Simulation summary

r2SCAN+rVV10 run on CsPd5SnTe2 in #123 finished: energy of formation = -0.62 eV/atom
r2SCAN meta-GGA run on ScAu2In in #10 finished: energy of formation = -0.62 eV/atom
r2SCAN+U run on Co8(TeO4)(SO4)7 in #35 finished: energy of formation = -1.48 eV/atom
r2SCAN meta-GGA run on SrPr2Lu2O7 in #4 finished: energy of formation = -3.57 eV/atom